Calculated properties

Task: estimate the r2SCAN result for HfRhSn (P-62c).
Answer: theoretical density 11.90 g/cc, signed distance to the hull of all other phases (positive above) -27 meV per atom, cohesive energy E<sub>c</sub> 5.80 eV atom⁻¹ and density of states at the Fermi level 0.38 per eV per atom